crystal, space group, theory, atomic volume [Å³ per atom]
Sr6ZrSe8, Fm-3m, r2SCAN+rVV10, 31.2